Formula; Symmetry; System; Theory; Remark; Result
D019 Ti3Sn (10-10); -; 10.1 Å film; rev-vdW-DF2; -; near-Fermi-level density of states (DOS, window half-width ≈ 0.2 eV) 1.513 states/eV per atom
Ni3Cu (0 1 0); C2/m; 6.2 Å film; DFT-HSE06; doubtful: it includes the strain energy of another functional's geometry; γ_surf 1.38 J m⁻²